First-principles data

vdW-DF2 gives the indium chromium nickel selenide InCr4NiSe8 (F-43m) (remark: doubtful: the cell isn't fully relaxed) a magnetization M of 0.93 μB/atom. HSE06+D3 gives molybdenum(IV) sulfide (P-6m2) ((0001)-plane biaxial strain: +3%, cell clamped out of plane) a calculated minimum direct band gap of 1.855 eV, a ΔE vs. the undeformed cell of 27.77 meV atom⁻¹ and a mean in-plane stress σ∥ (positive = tensile) of 7.950 GPa. PET-OMAD-S (machine-learned potential) gives Ti3GaC2 MAX phase a bulk modulus B of 157 GPa. PBEsol predicts that Hf3Al (Pm-3n) has a bulk modulus B of 115 GPa. PET-OMAD-S (machine-learned potential) gives the potassium copper sulfide KCu3S2 (R-3m) a lowest optical phonon frequency at Γ (imaginary shown as negative) of 41.85 1/cm. r2SCAN gives the silver germanide Ag8Ge (I4/mmm) (using the Pd8Ge cell parameters) a mean density of states in a window of roughly ±0.2 eV centred on EF of 0.227 states/eV per atom, a G_VRH of 49.01 GPa, an E_Hill of 137.0 GPa, a C11 of 322.7 GPa, a C12 of 143.9 GPa and a C13 of 205.7 GPa. PBEsol gives Hf4WC2N3 (I4mm) a lowest optical phonon frequency at Γ (imaginary shown as negative) of 82.80 1/cm. r2SCAN gives 3R-LaCuO2 (+1.6% equibiaxial strain in (10-10)) a ΔE vs. the undeformed cell of 5.411 meV atom⁻¹ and a mean in-plane stress σ∥ (positive = tensile) of 2.946 GPa. LDA gives PbB2SnO6 (R-3) a volume of 11.8 Å³ per atom. r2SCAN predicts that Cd5S4Se (I4/m) (-2% strain applied along the [001] axis) has a median optical transition energy E_med of 4.904 eV, a ΔE vs. the undeformed cell of 3.177 meV atom⁻¹ and a uniaxial stress (tension positive) of -2.341 GPa. PBEsol gives CsCd4N2As (P4/mmm) (using the CsZn4N2As cell parameters) a mean density of states in a window of roughly ±0.2 eV centred on EF of 0.170 states/eV per atom. PET-OMat-S (machine-learned potential) gives intermetallic TaPd (P4/nmm) a heat of formation of -0.38 eV atom⁻¹. r2SCAN predicts that intermetallic Y2Hf2Ni3 (R-3m) has a mean density of states in a window of roughly ±0.2 eV centred on EF of 0.650 states/eV per atom. MACE-MPA-0 (machine-learned potential) predicts that the chromium cobalt carbide Cr2Co2C (R-3m) has a volume of 10.2 Å³ per atom. DD-PBE0 predicts that the cesium thallium aluminum chloride Cs2TlAlCl6 (Fm-3m) (-0.75% equibiaxial strain in (111)) has a calculated energy band gap of 5.98 eV. rVV10 predicts that AmNTe (P4/nmm) has a magnetization M of 1.55 μB/atom. SCAN predicts that In4GaB2P7 (Imm2) (+1% equibiaxial strain in (010)) has a calculated minimum direct band gap of 0.547 eV. r2SCAN+D3(BJ) predicts that the copper tin oxide CuSnO2 (C2/m) (-1.5% equibiaxial strain in (010)) has a lattice parameter a of 10.55 Å, a cell length b of 5.238 Å, a lattice constant c of 5.422 Å, a ρ of 5.538 g/cm^3, a ⟨dNN⟩ of 1.998 Å and a smallest first-neighbour distance of oxygen of 1.929 Å. In experiments on Bi2S3 (Pnma), the band gap is 1.3 eV (direct). CAM-B3LYP predicts that Bi2S3 (Pccn) has a calculated energy band gap of 5.01 eV. r2SCAN+D3(BJ) gives magnesium indium selenide (Fd-3m) a heat of formation of -0.92 eV atom⁻¹. HSE06 gives GeMnSe4 (C2/m) (remark: doubtful: it includes the strain energy of another functional's geometry) a heat of formation of -0.32 eV atom⁻¹. MGGAC gives Y2WMoGe2C (Cm) (+3% strain applied along the [001] axis) (remark: doubtful: the average over energy may be far from the value at the Fermi level itself, and can even change the other way) a mean density of states in a window of roughly ±0.2 eV centred on EF of 0.256 states/eV per atom. PET-OMat-S (machine-learned potential) predicts that the barium niobium boride BaNbB4 (P6/mmm) has a G_VRH of 156.5 GPa, an E_Hill of 351.7 GPa, a C11 of 454.3 GPa, a C12 of 97.35 GPa, a C13 of 5.14 GPa and a C33 of 322.0 GPa. r2SCAN predicts that intermetallic Ru2Co2Ni3 (Cmmm) has a heat of formation of 0.16 eV atom⁻¹. PBEsol predicts that ScSbLa2O6 (R3) has a heat of formation of -2.96 eV atom⁻¹. PBEsol predicts that SiSn (P3m1) (-1.5% equibiaxial strain in (0001)) has a volume of 26.3 Å³ per atom. HSE06+D3(BJ) gives carbon ditelluride (Pbcn) (at p = 1 GPa) a calculated energy band gap of 0.42 eV. r2SCAN gives intermetallic GdRhGa (P-62m) a magnetization M of 2.40 μB/atom. r2SCANh gives Na2HgSiSSe3 (Cm) a calculated energy band gap of 1.57 eV. LDA predicts that Sc2PSb (P63/mmc) has a bulk modulus B of 90 GPa. HSE06 predicts that Mg2Zn2TeS3 (Cm) has a ρ of 3.567 g/cm^3, a ⟨dNN⟩ of 2.411 Å, a lattice parameter a of 13.39 Å, a cell length b of 4.060 Å, a lattice constant c of 7.017 Å and a ∠(a, c) of the conventional cell of 100.2 degrees. PBEsol predicts that GeSn6C (R3m) (at p = 8 GPa) has a volume of 25.2 Å³ per atom.